Simulation summary

gas-phase DEA reaction PH2Br + e⁻ → PH2⁻ + Br
functional: B2GP-PLYP-D3(BJ)//ωB97X-D3(BJ)
remark: not checked against measurements
thermochemical threshold Eth(0 K): 1.54 eV

electron-induced cleavage of a free Ni(C2H4)(CO) molecule into neutral Ni(CO), the C2H4⁺ fragment ion and 2 outgoing electrons
functional: CCSD(T)//ωB97X-D3(BJ)
remark: not checked against measurements; some of this molecule's thresholds have a large triples correction
thermochemical threshold Eth(0 K): 12.16 eV

the gas-phase dissociative ionization e⁻ + WO2Et2 → W(O)Et2⁺ (rearranged) + O + 2 e⁻
functional: r²SCAN-D4//ωB97X-D3(BJ)
remark: not checked against measurements
thermochemical threshold Eth(0 K): 14.16 eV

gas-phase dissociative ionization e⁻ + GeHEt3 → GeHEt2⁺ + C2H5 + 2 e⁻
functional: r²SCAN-D4//ωB97X-D3(BJ)
remark: not checked against measurements
thermochemical threshold Eth(0 K): 9.57 eV

gas-phase dissociative ionization e⁻ + Ag(Me-amd) → Ag + Me-amd⁺ (rearranged) + 2 e⁻, Me-amd: N,N'-dimethylacetamidinato
functional: ωB97M-V//ωB97X-D3(BJ)
remark: not checked against measurements
thermochemical threshold Eth(0 K): 10.20 eV

the gas-phase dissociative electron attachment e⁻ + TiMe4 → TiMe3 + CH3⁻
functional: r²SCAN-D4//ωB97X-D3(BJ)
remark: not checked against measurements
thermochemical threshold Eth(0 K): 2.81 eV

gas-phase DEA reaction CClBr + e⁻ → CBr⁻ + Cl
functional: PBE0-D3(BJ)//ωB97X-D3(BJ)
remark: not checked against measurements
thermochemical threshold Eth(0 K): 1.88 eV

reaction CH2FBr(g) + e⁻ → CH2Br⁺(g) + F(g) + 2e⁻
functional: PBE0-D3(BJ)//ωB97X-D3(BJ)
thermochemical threshold Eth(0 K): 13.28 eV

gas-phase ion-pair formation e⁻ + Mo(MeCp)(CO)2(NO) → Mo(MeCp)(CO)(NO)⁻ + CO⁺ + e⁻
functional: r²SCAN-D4//ωB97X-D3(BJ)
remark: not checked against measurements
thermochemical threshold Eth(0 K): 14.76 eV

the gas-phase dissociative ionization e⁻ + C2HF5 → CF3CHF⁺ + F + 2 e⁻, parent molecule: pentafluoroethane
functional: r²SCAN-D4//ωB97X-D3(BJ)
thermochemical threshold Eth(0 K): 14.61 eV

the gas-phase dissociative ionization e⁻ + RhFCl2 → RhCl2⁺ + F + 2 e⁻
functional: ωB97M-V//ωB97X-D3(BJ)
remark: not checked against measurements; a ground state's spin is unsure
thermochemical threshold Eth(0 K): 13.07 eV

gas-phase dissociative electron attachment e⁻ + Ga(C5Me5)Me → GaMe + C5Me5⁻
functional: PBE0-D3(BJ)//ωB97X-D3(BJ)
remark: not checked against measurements
thermochemical threshold Eth(0 K): -0.09 eV

gas-phase ion-pair formation e⁻ + WF5(NEt2) → WF4(NEt2)⁺ + F⁻ + e⁻
functional: ωB97M-V//ωB97X-D3(BJ)
remark: not checked against measurements
thermochemical threshold Eth(0 K): 8.71 eV

the gas-phase dissociative ionization e⁻ + MoF2Cl3 → MoFCl3⁺ + F + 2 e⁻
functional: CCSD(T)//ωB97X-D3(BJ)
remark: not checked against measurements; some of this molecule's thresholds have a large triples correction
thermochemical threshold Eth(0 K): 12.48 eV

gas-phase dissociative ionization e⁻ + GaCl(NEt2) → GaCl + NEt2⁺ (rearranged) + 2 e⁻
functional: B2GP-PLYP-D3(BJ)//ωB97X-D3(BJ)
remark: not checked against measurements
thermochemical threshold Eth(0 K): 5.99 eV

electron-induced cleavage of a free Si(SH)2 molecule into neutral Si(SH), the SH⁺ fragment ion and 2 outgoing electrons
functional: CCSD(T)//ωB97X-D3(BJ)
remark: not checked against measurements
thermochemical threshold Eth(0 K): 13.86 eV

the gas-phase ion-pair formation e⁻ + Ir(SiH3)(CO)4 → Ir(CO)4⁻ + SiH3⁺ + e⁻
functional: PBE0-D3(BJ)//ωB97X-D3(BJ)
remark: not checked against measurements
thermochemical threshold Eth(0 K): 8.13 eV

gas-phase ion-pair dissociation e⁻ + ScCl2Br → ScCl2⁺ + Br⁻ + e⁻
functional: ωB97M-V//ωB97X-D3(BJ)
remark: not checked against measurements
thermochemical threshold Eth(0 K): 8.28 eV

gas-phase ion-pair formation e⁻ + GeH2MeCl → GeH2Cl⁻ + CH3⁺ + e⁻
functional: r²SCAN-D4//ωB97X-D3(BJ)
remark: not checked against measurements
thermochemical threshold Eth(0 K): 11.03 eV

gas-phase dissociative ionization e⁻ + WOCl4(SMe2) → WCl4(SMe2)⁺ + O + 2 e⁻
functional: PBE0-D3(BJ)//ωB97X-D3(BJ)
remark: not checked against measurements
thermochemical threshold Eth(0 K): 12.95 eV

gas-phase dissociative electron attachment e⁻ + ZnEt(OH) → ZnEt⁻ + OH
functional: r²SCAN-D4//ωB97X-D3(BJ)
remark: not checked against measurements
thermochemical threshold Eth(0 K): 3.52 eV

gas-phase dissociative ionization e⁻ + TiCp2Cl → TiCp2⁺ + Cl + 2 e⁻
functional: PBE0-D3(BJ)//ωB97X-D3(BJ)
remark: not checked against measurements
thermochemical threshold Eth(0 K): 10.03 eV

reaction CoF2Cl(g) + e⁻ → CoF2⁺(g) + Cl(g) + 2e⁻
functional: ωB97M-V//ωB97X-D3(BJ)
remark: not checked against measurements
thermochemical threshold Eth(0 K): 13.12 eV

gas-phase ion-pair formation e⁻ + Ni(C2Me2)(CO)2 → Ni(C2Me2)(CO)⁻ + CO⁺ + e⁻, C2Me2: 2-butyne
functional: PBE0-D3(BJ)//ωB97X-D3(BJ)
remark: not checked against measurements; the double hybrid and the other functionals disagree
thermochemical threshold Eth(0 K): 15.12 eV

gas-phase dissociative ionization e⁻ + AlCl(NEt2) → Al(NEt2)⁺ + Cl + 2 e⁻
functional: ωB97M-V//ωB97X-D3(BJ)
remark: not checked against measurements
thermochemical threshold Eth(0 K): 10.87 eV

gas-phase ion-pair formation e⁻ + CuCp(thf) → CuCp⁻ + THF⁺ + e⁻, thf: tetrahydrofuran
functional: ωB97M-V//ωB97X-D3(BJ)
remark: not checked against measurements; a structure keeps a stray imaginary mode
thermochemical threshold Eth(0 K): 9.55 eV

gas-phase electron-impact dissociative ionization Fe(allyl) + e⁻ → Fe⁺ + allyl + 2e⁻
functional: r²SCAN-D4//ωB97X-D3(BJ)
remark: not checked against measurements; a ground state's spin is unsure
thermochemical threshold Eth(0 K): 9.44 eV

reaction Rh(NH2)3(g) + e⁻ → Rh(NH2)2⁻(g) + NH2(g)
functional: PBE0-D3(BJ)//ωB97X-D3(BJ)
remark: not checked against measurements; a ground state's spin is unsure
thermochemical threshold Eth(0 K): 1.71 eV

the gas-phase dissociative ionization e⁻ + GeCl(OH)2 → Ge(OH)2⁺ + Cl + 2 e⁻
functional: ωB97M-V//ωB97X-D3(BJ)
remark: not checked against measurements
thermochemical threshold Eth(0 K): 11.51 eV

the gas-phase dissociative electron attachment e⁻ + SiOF2 → SiOF + F⁻
functional: PBE0-D3(BJ)//ωB97X-D3(BJ)
remark: not checked against measurements
thermochemical threshold Eth(0 K): 2.74 eV

gas-phase dissociative electron attachment e⁻ + RhCp(OH2) → RhCp⁻ + H2O
functional: B2GP-PLYP-D3(BJ)//ωB97X-D3(BJ)
remark: not checked against measurements
thermochemical threshold Eth(0 K): -0.05 eV

the gas-phase ion-pair formation e⁻ + MnCp(OH) → Mn(OH)⁺ + Cp⁻ + e⁻
functional: r²SCAN-D4//ωB97X-D3(BJ)
remark: not checked against measurements
thermochemical threshold Eth(0 K): 8.96 eV